* slab model of the tetragonal Hf<sub>0.5</sub>Zr<sub>0.5</sub>O<sub>2</sub> (100) surface (P42/nmc, free-standing, 8 cation layers), indexed on a 3.6 × 3.6 × 5.2 Å cell, Hf and Zr in alternate planes, bare: one-shot HSE06 on r²SCAN+rVV10 orbitals and geometries (remark: this method missed its lab check; it may have no barrier to the lower form; only metastable; the k-mesh can miss a band edge) ionisation energy (from the bulk band edge, mean of both faces) 7.93 eV
* a free-standing (101) film of 6 cation layers cut from tetragonal (P42/nmc) ZrO2, indexed on a 3.6 × 3.6 × 5.2 Å cell, bare, doped with 1 N for O and 1 F for O per 45 Å² cell, dopants in the middle layers: r²SCAN+rVV10 (remark: not checked against measurements; the k-mesh can miss a band edge) ionisation energy (face with the higher vacuum level) 7.15 eV, ionisation energy (face with the lower vacuum level) 6.96 eV, electron affinity (face with the higher vacuum level) 3.01 eV, electron affinity (face with the lower vacuum level) 2.81 eV, calculated band gap (counting any surface states) 4.1 eV
* P-3m1 hexagonal La<sub>2</sub>O<sub>3</sub> (01-11) film, free-standing, 6 cation layers, indexed on a 3.9 × 3.9 × 6.1 Å cell, 2×1 cell, with 1 × (O replaced by 2 Cl) on each face per 55 Å² cell: one-shot HSE06 on r²SCAN+rVV10 orbitals and geometries (remark: this method missed its lab check; the k-mesh can miss a band edge) ionisation energy (from the bulk band edge, mean of both faces) 8.12 eV
* 10-cation-layer rutile (P42/mnm) TiO<sub>2</sub>(001) slab in vacuum, 2×2 cell, with 2 × (O replaced by 2 Cl) on each face per 84 Å² cell: one-shot HSE06 on r²SCAN+rVV10 orbitals and geometries (remark: this method missed its lab check; the k-mesh can miss a band edge) ionisation energy (from the bulk band edge, mean of both faces) 8.81 eV
* isolated slab with 6 metal-atom layers built from bulk P21/c ZrO<sub>2</sub> in the (-111) orientation, bare, doped with 2 Sc for Zr and 1 O vacancy per 44 Å² cell, dopants in the middle layers: one-shot HSE06 on r²SCAN+rVV10 orbitals and geometries (remark: not checked against measurements; the k-mesh can miss a band edge) ionisation energy (face with the higher vacuum level) 7.60 eV, ionisation energy (face with the lower vacuum level) 7.48 eV, electron affinity (face with the higher vacuum level) 2.62 eV, electron affinity (face with the lower vacuum level) 2.50 eV, calculated band gap (counting any surface states) 5.0 eV
* a free-standing (101) film of 6 cation layers cut from tetragonal (P42/nmc) Hf0.5Zr0.5O2, indexed on a 3.6 × 3.6 × 5.2 Å cell, Hf and Zr in alternate planes, with 2 H2O taken up on each face, doped with 2 Y for Hf and 1 O vacancy per 45 Å² cell, dopants in the second cation layer at the face with the higher vacuum level before doping: r²SCAN+rVV10 (remark: not checked against measurements; sensitive to the arrangement of H; the k-mesh can miss a band edge) ionisation energy (face with the higher vacuum level before doping) 6.83 eV, ionisation energy (face with the lower vacuum level before doping) 6.10 eV, electron affinity (face with the higher vacuum level before doping) 2.76 eV, electron affinity (face with the lower vacuum level before doping) 2.04 eV, calculated band gap (counting any surface states) 4.1 eV
* isolated slab with 6 metal-atom layers built from bulk P21/c ZrO<sub>2</sub> in the (001) orientation, 2×1 cell, bare, doped with 2 Sm for Zr and 1 O vacancy per 54 Å² cell, dopants in the middle layers: one-shot HSE06 on r²SCAN+rVV10 orbitals and geometries (remark: not checked against measurements; the doped film is only metastable; the k-mesh can miss a band edge; 4f levels left out) ionisation energy (face with the higher vacuum level) 8.89 eV, ionisation energy (face with the lower vacuum level) 8.31 eV, electron affinity (face with the higher vacuum level) 4.08 eV, electron affinity (face with the lower vacuum level) 3.50 eV, calculated band gap (counting any surface states) 4.8 eV
* freestanding (001)-oriented antipolar Pbca HfO<sub>2</sub> thin film with a thickness of 6 cation layers, indexed on a 10.0 × 5.2 × 5.0 Å cell, bare, doped with 1 La for Hf and 1 interstitial H per 52 Å² cell, dopants in the middle layers: one-shot HSE06 on r²SCAN+rVV10 orbitals and geometries (remark: not checked against measurements; the k-mesh can miss a band edge) ionisation energy (face with the higher vacuum level) 7.84 eV, ionisation energy (face with the lower vacuum level) 6.87 eV, electron affinity (face with the higher vacuum level) 2.78 eV, electron affinity (face with the lower vacuum level) 1.81 eV, calculated band gap (counting any surface states) 5.1 eV
* isolated slab with 6 metal-atom layers built from bulk P21/c ZrO<sub>2</sub> in the (-111) orientation, bare, doped with 1 Nb for Zr and 1 N for O per 44 Å² cell, dopants in the outermost cation layer: one-shot HSE06 on r²SCAN+rVV10 orbitals and geometries (remark: not checked against measurements; the k-mesh can miss a band edge) ionisation energy (face near the dopants) 7.44 eV, ionisation energy (far face) 7.59 eV, electron affinity (face near the dopants) 2.64 eV, electron affinity (far face) 2.79 eV, calculated band gap (counting any surface states) 4.8 eV